compound; space group; case; functional; remark; top zone-centre optical mode [1/cm]
MgAgCl3; R-3, rhombohedral; +4.5% biaxial strain in the (0001) plane, other dimensions held; DFT (PBEsol); without LO-TO splitting; 267